Calculated properties

Task: estimate the LDA result for MgSnPbBr6 (P312) (under 4 GPa pressure).
Answer: mean atomic volume 27.8 Å3/atom

Q: What does LDA give for CuS (P42/mmc) (uniaxial [110] strain of -1%)?
A: The theoretical band gap Eg is 0.00 eV.

Q: What does WC give for Pt4GeSi3 (Pm)?
A: The mean density of states in a window of roughly ±0.2 eV centred on EF is 0.245 states/eV per atom.

Task: estimate the r²SCAN+rVV10 result for ZrGeTe (P4/nmm) (uniaxial [001] strain of -2.4%).
Answer: lowest Γ-point phonon frequency excluding acoustic modes (imaginary reported as negative) 84.53 cm-1

Q: What does GGA-PBEsol give for AgCu2Pt (F-43m) (at 6 GPa)?
A: The mean atomic volume is 13.4 Å3/atom.

Q: What does r²SCAN give for Nb2CB (R-3m)?
A: The mean atomic volume is 11.7 Å3/atom.

Task: estimate the GGA-PBEsol result for Ti2SiGe (P2/m).
Answer: shortest Si nearest-neighbour distance 2.584 Å and distance from Si to its farthest first-shell neighbor 2.873 Å

Q: What does SCAN give for Hg4Cr2As3I3 (Pm) (non-spin-polarized) (remark: doubtful: it includes the strain energy of another functional's geometry)?
A: The energy relative to the FM-initialized state is 2226 meV per Cr atom.

Task: estimate the GGA-PBE result for Ge3SSeTe (P3m1).
Answer: theoretical band gap Eg 0.28 eV

Q: What does GGA-PBE give for Sr2HfZrO6 (P4/mcc) (-0.75% biaxial strain in the (001) plane)?
A: The elastic strain energy is 1.524 meV atom⁻¹ and the average in-plane normal stress (+ tensile, − compressive) is -2.158 GPa.

Q: What does r²SCAN give for Al2B3N3P2 (Cm) (under 5 GPa pressure)?
A: The theoretical band gap Eg is 1.01 eV.

Task: estimate the PBE+D3(BJ) result for Al4PAs3 (Pmm2).
Answer: theoretical smallest direct gap 1.438 eV

Q: What does GGA-PBE give for ZrW2N3 (C2/m)?
A: The theoretical band gap Eg is 0.00 eV.

Q: What does MACE-MPA-0 (machine-learned potential) give for RbYOTe (Pmm2)?
A: The bulk modulus K is 26 GPa.

Task: estimate the MACE-MPA-0 (machine-learned potential) result for InGa2As2Sb (P3m1).
Answer: elastic stiffness coefficient c44 18.89 GPa, Voigt-Reuss-Hill Poisson ratio ν_VRH 0.309, Vickers hardness (empirical model) 3.022 GPa, longitudinal sound velocity vl (polycrystalline) 3.727 km/s, transverse sound velocity vt of the polycrystalline aggregate 1.959 km/s and elastic Debye temperature θD 215.0 K

Q: What does GGA-PBEsol give for Co3CuIn2 (P-6m2) (under 12 GPa pressure)?
A: The unit-cell parameter a is 4.203 Å, the length of lattice vector c is 5.027 Å, the density is 10.14 g/cc, the mean NN distance is 2.452 Å and the first-shell ⟨d⟩ at the Co site is 2.675 Å.

Q: What does TPSS give for TiCo6Ge6 (P6/mmm) (-1% (11-20) biaxial strain)?
A: The mean density of states in a window of roughly ±0.4 eV centred on EF is 0.700 states/eV per atom.

Task: estimate the PW91 result for Zr3Cu4Ge2 (P-62m) (under uniaxial strain of +2% in the [1-100] direction, other dimensions fixed).
Answer: mean density of states in a window of roughly ±0.2 eV centred on EF 0.382 states/eV per atom

Task: estimate the MACE-MPA-0 (machine-learned potential) result for BaSrO4 (I422).
Answer: elastic stiffness coefficient c44 11.96 GPa and Voigt-Reuss-Hill Poisson ratio ν_VRH 0.374

Task: estimate the PBE0@PBE result for a sheet of GeSb2S4 (remark: doubtful).
Answer: IP 6.64 eV

Task: estimate the PET-OMat-S (machine-learned potential) result for TaMoO4 (P-421m) (remark: doubtful: it relaxed to a cell whose proportions differ from the given one's by over 8%; without LO-TO splitting).
Answer: highest-frequency Γ mode without LO–TO splitting 803 cm-1

Q: What does r²SCAN give for NaCoPbO4 (Cmcm)?
A: The maximum spin magnetic moment on a single atom is 2.900 μ_B.

Q: What does r²SCAN give for Mn2ZnTe3 (P-3m1) (under uniaxial strain of -1.5% in the [0001] direction, other dimensions fixed)?
A: The mean density of states in a window of roughly ±0.2 eV centred on EF is 0.439 states/eV per atom, the spin polarisation of the electronic states near the Fermi level is 9.34 % and the maximum spin magnetic moment on a single atom is 4.158 μ_B.

Task: estimate the MACE-MPA-0+D3(BJ) (machine-learned potential) result for SrAl2TiO6 (I-42m).
Answer: heat of formation -3.04 eV per atom